{"formula": "trigonal Ta3W2Mo2P7", "sg": "P3m1, trigonal", "xc": "r2SCAN", "density of states within about 0.4 eV of the Fermi energy [states/eV per atom]": 0.339}
{"formula": "monoclinic Sc3FeSi3", "sg": "C2/m, monoclinic", "case": "Hf substituting for Sc (Hf_Sc) (10-fold site), 1 of 18 replaced", "xc": "OFR2", "density of states within about 0.4 eV of the Fermi energy [states/eV per atom]": 0.618}
{"formula": "Zr4Zn2In5", "sg": "P2/m", "xc": "optPBE-vdW", "density of states within about 0.4 eV of the Fermi energy [states/eV per atom]": 0.479}
{"formula": "orthorhombic Sc6Ir5Pt", "sg": "Cmmm, orthorhombic", "xc": "r2SCAN", "density of states within about 0.4 eV of the Fermi energy [states/eV per atom]": 0.306}
{"formula": "La6YAl", "sg": "P4/mmm", "xc": "vdW-DF2", "density of states within about 0.4 eV of the Fermi energy [states/eV per atom]": 1.472}
{"formula": "orthorhombic LaNi2SbN", "sg": "Cmcm, orthorhombic", "xc": "BEEF-vdW", "density of states within about 0.4 eV of the Fermi energy [states/eV per atom]": 0.704}
{"formula": "TaTi3Rh4Cu16", "sg": "P-43m", "xc": "PBEsol", "density of states within about 0.4 eV of the Fermi energy [states/eV per atom]": 0.584, "formation energy referenced to the F-43m phases of TaRhCu4 and TiRhCu4 [meV per atom]": -1.379}
{"formula": "monoclinic Au6AgIn2Sb", "sg": "Cm, monoclinic", "case": "neutral Au monovacancy (V_Au) (next to 1 Ag, 5 Au, 3 In and 1 Sb), 30 atoms/cell", "xc": "r2SCAN-L", "density of states within about 0.4 eV of the Fermi energy [states/eV per atom]": 0.325}
{"formula": "Nb6MoCr", "sg": "I4/mmm", "xc": "HSE06", "density of states within about 0.4 eV of the Fermi energy [states/eV per atom]": 0.899}
{"formula": "hexagonal Ti3Co2Au3", "sg": "P-62m, hexagonal", "case": "Cu substituting for Au (Cu_Au), 1 of 9 replaced", "xc": "r2SCAN+rVV10", "density of states within about 0.4 eV of the Fermi energy [states/eV per atom]": 0.637}
{"formula": "rhombohedral V3Mo3Si2", "sg": "R32, rhombohedral", "case": "Sb substituting for Si (Sb_Si), 1 of 8 replaced", "xc": "r2SCAN", "density of states within about 0.4 eV of the Fermi energy [states/eV per atom]": 0.465}
{"formula": "trigonal VTe2", "sg": "P-3m1, trigonal", "case": "Pt substituting for vanadium (Pt_V), 1 of 9 replaced", "xc": "BEEF-vdW", "density of states within about 0.4 eV of the Fermi energy [states/eV per atom]": 0.707, "spin polarization P close to the Fermi level [%]": 52.94, "total spin magnetic moment of the cell [μ_B]": 10.77, "largest on-site spin moment [μ_B]": 1.529}
{"formula": "triclinic CrSi4P4", "sg": "P1, triclinic", "xc": "HSE06", "density of states within about 0.4 eV of the Fermi energy [states/eV per atom]": 0.141, "spin polarization P close to the Fermi level [%]": -92.75, "largest on-site spin moment [μ_B]": 2.378}
{"formula": "cubic Lu4Se3S", "sg": "Pm-3m, cubic", "xc": "PBEsol", "density of states within about 0.4 eV of the Fermi energy [states/eV per atom]": 0.458}
{"formula": "rhombohedral Ba3SrPt", "sg": "R-3m, rhombohedral", "xc": "vdW-DF-C09", "density of states within about 0.4 eV of the Fermi energy [states/eV per atom]": 0.636}
{"formula": "monoclinic Zr4SiC2", "sg": "P21/m, monoclinic", "case": "neutral interstitial C (C_i), 28 atoms/cell", "xc": "SOGGA", "density of states within about 0.4 eV of the Fermi energy [states/eV per atom]": 0.451}
{"formula": "orthorhombic SnGe5", "sg": "Pmm2, orthorhombic", "case": "P substituting for Ge (P_Ge) (site 4 of 7), 1 of 20 replaced", "xc": "r2SCAN", "density of states within about 0.4 eV of the Fermi energy [states/eV per atom]": 0.157}
{"formula": "monoclinic CaNi4Ga8", "sg": "C2/m, monoclinic", "xc": "HISS", "density of states within about 0.4 eV of the Fermi energy [states/eV per atom]": 0.242}
{"formula": "triclinic V9Te5Se3", "sg": "P1, triclinic", "xc": "PBEsol", "remark": "doubtful: the cells may differ in a second way, such as a distortion that only some of them made, so their differences needn't come from the stated change", "density of states within about 0.4 eV of the Fermi energy [states/eV per atom]": 0.701, "formation energy referenced to the P1 phases of V9Se8 and V9Te8 [meV per atom]": 26.38}
{"formula": "orthorhombic TiNbWCo9", "sg": "Amm2, orthorhombic", "case": "Ir substituting for Co (Ir_Co) (next to 8 Co, 2 Nb and 2 W), 1 of 18 replaced", "xc": "r2SCAN", "density of states within about 0.4 eV of the Fermi energy [states/eV per atom]": 0.805}
{"formula": "tetragonal MgTiRh4Zn2", "sg": "P4/mmm, tetragonal", "xc": "HSE06", "density of states within about 0.4 eV of the Fermi energy [states/eV per atom]": 0.298}
{"formula": "orthorhombic Ca2In3", "sg": "Fdd2, orthorhombic", "case": "Pb substituting for In (Pb_In) (site 1 of 2), 1 of 18 replaced", "xc": "r2SCAN", "density of states within about 0.4 eV of the Fermi energy [states/eV per atom]": 0.402}
{"formula": "Sc2IrPd3Si4", "sg": "C222", "case": "In substituting for Pd (4-fold site), 1 in 9", "xc": "MS-B86bl", "density of states within about 0.4 eV of the Fermi energy [states/eV per atom]": 0.421}
{"formula": "Cr3WMo2C6", "sg": "P3m1", "case": "neutral C vacancy (site 4 of 6), 48-atom cell", "xc": "HSE06", "density of states within about 0.4 eV of the Fermi energy [states/eV per atom]": 0.219}